Q: What does ωB97M-V/SMD//B3LYP-D4 with no outer waters and a literature proton hydration energy give for the [WOCl2(OH)(H2O)2]/[WCl2(OH)3(H2O)]⁻ couple in aqueous solution (remark: this method missed its lab check; the method's mean absolute error on like measurements is 0.49 V)?
A: The E° vs SHE is -0.49 V.

Task: estimate the ωB97M-V/C-PCM//B3LYP-D4 with no outer waters result for the 2-electron reduction of aqueous [SbOF4(OH)]²⁻, with uptake of 2 H⁺, to [SbF4(OH)]²⁻ and H2O (remark: the same calculation in ωB97M-V/SMD missed its lab check).
Answer: E° vs SHE 0.65 V

Q: What does ωB97M-V/SMD//B3LYP-D4 with 12 explicit outer waters plus a DLPNO-CCSD(T) correction found without them give for the half-reaction [Sn(C6H4O2)(OH)3(H2O)]⁻(aq) + 2 H⁺(aq) + 2 e⁻ → [Sn(C6H4O2)(OH)]⁻(aq) + 3 H2O (ligand, in any protonation state: catecholate) (remark: the method's mean absolute error on like measurements is 0.08 V)?
A: The E° vs SHE is 0.01 V.